According to r²SCAN50, orthorhombic Rb4AlGa3Si2Ge2 (space group No. 44) (remark: doubtful: the k-mesh, or the interpolation on it, may be too coarse) has a calculated Eg of 2.21 eV.
According to B3LYP, In2Ga4PAs5 (space group Pmm2) (-3.6% uniaxial strain along [001]) has a calculated Eg of 0.80 eV.